HfTiGeSi3 in #5 | optB88-vdW | density of electronic states g(E) within roughly 0.2 eV on either side of the Fermi level 0.345 states/eV per atom
MgHfCuZn in #216 | optPBE-vdW | density of electronic states g(E) within roughly 0.2 eV on either side of the Fermi level 0.416 states/eV per atom | average Fermi velocity 6.131 10⁵ m/s | Hill-averaged shear modulus G_H 47.92 GPa | Young's modulus E in the Hill approximation 123.1 GPa | C11 133.3 GPa | C12 75.88 GPa
Ni2Ga2Si in #164 | SCAN+rVV10 | density of electronic states g(E) within roughly 0.2 eV on either side of the Fermi level 0.224 states/eV per atom
CrSn4 in #229, lattice parameters set to CrAl4 values | AM05 | density of electronic states g(E) within roughly 0.2 eV on either side of the Fermi level 0.616 states/eV per atom | spin polarization near the Fermi level 17.90 % | maximum local spin moment 1.332 Bohr magnetons
YTaC2 in R-3m | DFT-r2SCAN | density of electronic states g(E) within roughly 0.2 eV on either side of the Fermi level 0.147 states/eV per atom | Drude ħω_p (rms average over x, y and z) 3.345 eV | in-plane Drude plasma frequency 3.321 eV | ħω_p,c 3.390 eV | mean ρ_0 × λ over crystal directions 28.82 10⁻¹⁶ Ω m² | resistivity–mean free path product in the basal plane 30.15 10⁻¹⁶ Ω m²
D022 tantalum trialuminide, [100], [001] shear strain component = +2.25% | DFT-r2SCAN | density of electronic states g(E) within roughly 0.2 eV on either side of the Fermi level 0.150 states/eV per atom | average Fermi velocity 3.364 10⁵ m/s | E_strained − E_unstrained 2.885 meV per atom | stress in shear 2.630 GPa
NbZrGe2As2 in P4mm, on the lattice of HfZrGe2As2 | DFT-HSE06 | density of electronic states g(E) within roughly 0.2 eV on either side of the Fermi level 0.213 states/eV per atom
CaScCu2Ge2 in #164 | r²SCAN-L | density of electronic states g(E) within roughly 0.2 eV on either side of the Fermi level 0.423 states/eV per atom
Rh2PdAl in #139, lattice parameters set to Rh2PdSn values | optB88-vdW | density of electronic states g(E) within roughly 0.2 eV on either side of the Fermi level 1.411 states/eV per atom | average Fermi velocity 2.042 10⁵ m/s
Fe5Ni in #123 | optB88-vdW (remark: not the ground state) | density of electronic states g(E) within roughly 0.2 eV on either side of the Fermi level 0.902 states/eV per atom | spin polarization near the Fermi level -20.44 % | maximum local spin moment 2.421 Bohr magnetons
In2TeS in #160 | r²SCAN+D3(BJ)-ATM | density of electronic states g(E) within roughly 0.2 eV on either side of the Fermi level 0.171 states/eV per atom | average Fermi velocity 6.210 10⁵ m/s
In4AsSb3 in #156 | DFT-HSE06 | density of electronic states g(E) within roughly 0.2 eV on either side of the Fermi level 0.022 states/eV per atom
HfZr2RuN4 in #187, lattice parameters set to HfZr2TiN4 values | r²SCAN+SOC | density of electronic states g(E) within roughly 0.2 eV on either side of the Fermi level 0.459 states/eV per atom
Co5As in Cmmm | DFT-r2SCAN | density of electronic states g(E) within roughly 0.2 eV on either side of the Fermi level 0.850 states/eV per atom | spin polarization near the Fermi level -52.50 % | maximum local spin moment 1.848 Bohr magnetons
SrAlSi in #63 | DFT-PBEsol | density of electronic states g(E) within roughly 0.2 eV on either side of the Fermi level 0.509 states/eV per atom | Drude ħω_p (rms average over x, y and z) 4.314 eV | mean ρ_0 × λ over crystal directions 16.09 10⁻¹⁶ Ω m²
Mo5PtAl2 in #115 | vdW-DF2 | density of electronic states g(E) within roughly 0.2 eV on either side of the Fermi level 0.760 states/eV per atom
NbTaMo4 in Cmmm | DFT-HSE06 | density of electronic states g(E) within roughly 0.2 eV on either side of the Fermi level 0.343 states/eV per atom
PdCuSi2 in #123 | SCAN+rVV10 | density of electronic states g(E) within roughly 0.2 eV on either side of the Fermi level 0.376 states/eV per atom
Mo4InC2As in #187 | DFT-HSE06 | density of electronic states g(E) within roughly 0.2 eV on either side of the Fermi level 0.474 states/eV per atom
HfZrZn2 in #225 | vdW-DF-cx | density of electronic states g(E) within roughly 0.2 eV on either side of the Fermi level 0.255 states/eV per atom | average Fermi velocity 3.927 10⁵ m/s
Sn2TiTe6 in #12 | optB86b-vdW | density of electronic states g(E) within roughly 0.2 eV on either side of the Fermi level 0.687 states/eV per atom
SrYO4 in #8 | DFT-HSE06 (remark: doubtful: a missing or small moment may come from starting with too little spin, or none) | density of electronic states g(E) within roughly 0.2 eV on either side of the Fermi level 0.340 states/eV per atom
YRuZn in #187 | HSE12s+SOC | density of electronic states g(E) within roughly 0.2 eV on either side of the Fermi level 0.305 states/eV per atom | average Fermi velocity 6.472 10⁵ m/s
HfTa2CN2 in #107 | optB88-vdW | density of electronic states g(E) within roughly 0.2 eV on either side of the Fermi level 0.285 states/eV per atom